Formula  Space group  Functional  Volume [Å³ per atom]
Ca(BH4)2  P42/m  r2SCAN meta-GGA  8.9
SrCaCu2O4  Amm2  r2SCAN meta-GGA  13.4